Simulation summary

HfSn2S2TeSe3 [Cm]
functional: LDA
remark: doubtful: it includes the strain energy of another functional's geometry
E_mix (ref. HfSn2S2Se4 and HfSn2S2Te4, both Cm): -4.038 meV per atom